DFT results

Task: estimate the HSE06 ΔSCF on r2SCAN+rVV10 geometries result for an O atom (bonded to C; accepting an H bond from O; one of 2 alike) of intact adsorbed Mo(CO)6 on hydroxylated m-HfO2(-111) with terminal and bridging OH coverages of 2.3 and 2.3 nm⁻² (coverage = 0.76/nm2) (remark: its lab check passed, but had no case like this; a bond of the surface opens).
Answer: O 1s binding energy (referenced to the vacuum level of the adsorbate-free surface, calibrated to one measured line) 538.41 eV and oxygen 1s core-electron binding energy shift (ΔCEBE) from the same level in the substrate 3.21 eV

Task: estimate the HSE06 ΔSCF on r2SCAN+rVV10 geometries result for a surface O atom (bonded to Si, and to Zr of the adsorbate; 0.6 Å below the adsorbate-free surface's top heavy atom) beside reacted ZrCp(NMe2)3 (split into C9H17N2Zr (on O) and C2H6N (on Si)) on dried amorphous SiO2 surface with strained, exposed Si and a free OH density of 1.4 nm⁻² (coverage = 0.69/nm2) (remark: its lab check passed, but had no case like this; one small patch, and a learned potential made the glass; the surface is metastable, as it has a lower form; other products may be lower).
Answer: O 1s binding energy (referenced to the vacuum level of the adsorbate-free surface, calibrated to one measured line) 536.09 eV and oxygen 1s core-electron binding energy shift (ΔCEBE) from the same level in the substrate -2.07 eV